Q: What does DFT-LDA give for CaYAg2Ga4 (space group Amm2, No. 38) (-4.5% uniaxial strain along [100])?
A: The electronic DOS in a window of about ±0.2 eV centered on the Fermi energy is 0.316 states/eV per atom.